When a surface Ti atom (bonded to 5 O, and to N of the adsorbate; 0.7 Å below the adsorbate-free surface's top heavy atom) beside the adsorbed product of the step Hf(NMe2)3* → Hf(NMe2)2* + NMe2* (earlier: Hf(NMe2)4 dissociates at its bond to NMe2) on bare anatase TiO2(101) (coverage 0.86 per nm²) is calculated with r2SCAN+rVV10 (remark: the product may have lower forms), the Ti-O bond length (min) is 1.91 Å, the longest Ti–O bond is 2.09 Å and the Ti(surface)-N(adsorbate) bond distance is 2.18 Å.